Al₄B₃P₇ in Imm2, no. 44; DFT-r2SCAN; m_h* (harmonic average over directions): 0.320 m_e
CuGaSi₂O₆ in R3, no. 146, (0001) in-plane biaxial strain of +2%, no out-of-plane cell relaxation; DFT-r2SCAN (remark: doubtful); m_h* (harmonic average over directions): 4.380 m_e
GeHf₄C₄Sn in I4̄, no. 82; DFT-PBEsol; m_h* (harmonic average over directions): 1.094 m_e
TlNO2 in P3121, -2.4% biaxial strain in the (0001) plane; DFT-HSE06 (remark: doubtful); m_h* (harmonic average over directions): 1.679 m_e
zirconium molybdate in C2/m, no. 12; rev-vdW-DF2; m_h* (harmonic average over directions): 2.400 m_e
C6H14O5 in C2; r2SCAN+D3(BJ) (remark: doubtful); m_h* (harmonic average over directions): 2.404 m_e
Ca₂B₂SiO₇ in P4̄2₁m, no. 113, +1% [100] uniaxial strain; DFT-r2SCAN (remark: doubtful); m_h* (harmonic average over directions): 4.650 m_e
C₁₀H₆O₆ in C2/c, no. 15, at a pressure of 3 GPa; r2SCAN+rVV10; m_h* (harmonic average over directions): 1.871 m_e